First-principles data

With r²SCAN, we obtain for orthorhombic Al2 Sc1 V1 in Pmmm, no. 47 (remark: doubtful: it includes the strain energy of another functional's geometry) a formation energy of -0.31 eV/atom.

With PW91, we obtain for trigonal Ca2 F6 Sr1 in P3̄m1, no. 164 (remark: doubtful: it includes the strain energy of another functional's geometry) a formation energy of -4.14 eV/atom.

Calculations on tetragonal O8 Sn1 Ti1 Zr2 in I4̄m2, no. 119 with SevenNet-0 (machine-learned potential) yield a formation energy of -2.71 eV/atom.

Calculations on monoclinic Hf4 S10 Zr1 in C2/m, no. 12 with MACE-MPA-0+D3(BJ) (machine-learned potential) yield a formation energy of -1.69 eV/atom.

With PBE+rVV10L, we obtain for CdI2-type HfSe₂ (remark: doubtful: it includes the strain energy of another functional's geometry) a formation energy of -1.33 eV/atom.

With PET-OMat-S (machine-learned potential), we obtain for trigonal Co1 Ni1 Pd1 in P3̄m1, no. 164 a formation energy of 0.09 eV/atom.

Calculations on tetragonal K3 O8 Ta1 in I4̄2m, no. 121 with LDA (remark: doubtful: it includes the strain energy of another functional's geometry) yield a formation energy of -1.73 eV/atom.

Calculations on triclinic Al2 Ca1 Ga2 O7 in P1̄, no. 2 with GGA-PBE yield a formation energy of -2.55 eV/atom.

With r2SCAN+SOC, we obtain for tetragonal Ge1 Te1 Th1 in I4/mmm, no. 139 (remark: doubtful: it includes the strain energy of another functional's geometry) a formation energy of -1.13 eV/atom.

With MACE-MPA-0 (machine-learned potential), we obtain for BeGa2O4 in P21/m a formation energy of -2.24 eV/atom.

With r²SCAN, we obtain for tetragonal ZrO₂ a formation energy of -3.72 eV/atom. Experimentally, ZrO2 (phase not stated) has a formation enthalpy of -1098 kJ/mol (298.15 K).

With PBE+D3(BJ), we obtain for a 2D form of monoclinic In1 Sb3 Se3 Te3 in Pm, no. 6 (1 layer) a formation energy of -0.15 eV/atom.

With LDA, we obtain for Mn3FeRu2As3 in Amm2 (remark: doubtful: it includes the strain energy of another functional's geometry) a formation energy of -0.02 eV/atom.

Calculations on orthorhombic I6 In1 Pb2 Tl1 in Amm2, no. 38 with AM05 yield a formation energy of -0.66 eV/atom.

Calculations on monoclinic Cs1 O4 Rb3 in C2, no. 5 with GGA-PBEsol yield a formation energy of -1.10 eV/atom.

With PET-MAD-S 1.6 (machine-learned potential), we obtain for MgZnHF3 in Cmcm a formation energy of -2.41 eV/atom.